Calculations on initially bare (110)-oriented rutile GeO2 after a surface uptake of 1.9 × 10¹⁴ HF/cm² (cell area 1.07 nm²) with r2SCAN+rVV10 (remark: from a provisional projection; sensitive to the slab's thickness) yield an initial-state average ICOHP of the back bonds to Ge left unbroken, for surface O that gains 1 added H neighbours of -7.64 eV and an ICOHP_avg,after of retained O–Ge back bonds for surface O coordinated by 1 added H of -5.17 eV.
With LAK ΔSCF on r2SCAN geometries, we obtain for an In atom (neighbours O at 2.01, 2.01, 2.05 and 2.08 Å; nearest metal In at 3.06 Å; 2.52 Å from the defect) at an O vacancy (charge +2; the missing O was bonded to 4 In; nearest metals In at 2.4 Å, In at 2.5 Å, In at 2.5 Å, In at 2.7 Å and Zn at 3.5 Å) in In-Zn-O in the amorphous phase (In:Zn at. ratio 2:1) (remark: not checked against measurements; a learned potential made the glass; without the cell's charged background, about 0.2 eV higher per unit of positive charge) an In 3d core-level binding energy shift relative to the In average in the defect-free film of -0.03 eV.
With DFT-r2SCAN, we obtain for Si-substituted AlSb (F-43m, 1.56% Si occupancy on the Sb site, 2.7×10²⁰ cm⁻³) (periodically repeated neutral impurity, at the pure host's r2SCAN+rVV10 lattice constants, SOC not included) (remark: not checked against measurements) an E_VBM − EF of the pure host at equal hole concentration with a homogeneous compensating background charge of 0.110 eV.
Calculations on Mg_C-N_C in carbon (C) in Fd-3m (charge +1, spin 1, about C3v symmetry, nucleus: C with 4 C at 1.52 to 1.55 Å, 2.32 Å from the atom with the most spin, mean of 6 alike) with r2SCAN on HSE06 geometries (remark: in a test radical the isotropic part was over 25% off the all-electron value) yield an isotropic ¹³C hyperfine coupling constant of 13.0 MHz and a dipolar ¹³C hyperfine coupling constant T (A∥ = a_iso + 2T) of 2.64 MHz.
Calculations on a Rh_Sc center in cubic scandia (at the 8a Wyckoff position with 6 O nearest neighbours, average distance 2.12 Å) with r2SCAN with HSE06 band edges (remark: less sure for a partly filled d or f shell; an unsure finite-size correction; the host's gap may be too narrow) yield an E(2−/4−) - E_VBM of 5.18 eV and an E_CBM - E(2−/4−) of 0.52 eV.
With RPBE, we obtain for a single Fe adatom on Ti(0001) (remark: the same calculation in r2SCAN+rVV10 missed its lab check on barriers; functionals disagree on its spin) a surface migration energy by the hopping mechanism, easiest direction of 0.185 eV.
Calculations on the reaction O-H* + In(NMe2)3 → O-In(NMe2)2* + HNMe2 (first ligand exchange) on hydroxyl-covered β-Ga2O3(010) surface bearing 5.8 terminal and 5.8 bridging OH groups nm⁻² (surface supercell of 1.37 nm²) with r2SCAN+rVV10 (remark: not checked against measurements; a more strongly bound state lies off this path) yield an E_ads before reaction (negative = bound) of -2.21 eV.
With r2SCAN+rVV10 with HSE06 band edges, we obtain for a Cl_i center in ordered Ga0.5Al0.5Sb in P-4m2 (alloy with an ordered atomic arrangement) (remark: a lower state may be missing; spin-orbit coupling matters here, and is left out) an E(+/−) - E_VBM of 0.46 eV and an E_CBM - E(+/−) of 0.63 eV.